DFT (LDA) run on (11-20)-oriented CsRbO surface (#160), thickness t = 4.1 Å finished: electron affinity = 1.56 eV
DFT-PBEsol run on (110)-oriented Mg2ZnN2 surface (#139), thickness t = 11.1 Å finished: electron affinity = 3.51 eV
WC run on (010)-oriented Tl2Se3 surface (#15), thickness t = 12.6 Å finished: electron affinity = 3.86 eV
DFT-PBEsol run on (11-20)-oriented BaBePH surface (#156), thickness t = 9.9 Å finished: electron affinity = 2.47 eV
MS0 run on SnInS2Br (#11), 2D sheet, thickness 1 layer finished: electron affinity = 4.29 eV
vdW-DF-C09 run on (100)-oriented HgTl4S2 surface (#2), thickness t = 11.6 Å finished: electron affinity = 3.21 eV
hybrid DFT (HSE06) run on (010)-oriented In3SbS6 surface (#11), thickness t = 5.8 Å finished: electron affinity = 4.60 eV
r2SCAN+D4 run on BiSbTe3 (#160), 2D sheet, N = 2 layers (remark: doubtful) finished: electron affinity = 4.39 eV
MS-PBEl run on (11-20)-oriented BaMgBiH surface (#156), thickness t = 9.6 Å finished: electron affinity = 2.44 eV
hybrid DFT (HSE06) run on Cd3ZnS3Te (Cm), (010) surface, 4.1 Å film finished: electron affinity = 3.19 eV
rVV10 run on CaSn2S5 (#59), 2D sheet, thickness 1 layer finished: electron affinity = 5.21 eV
HSE06+D3 run on ZrSn3S7Se (#6), 2D sheet, thickness 1 layer finished: electron affinity = 5.58 eV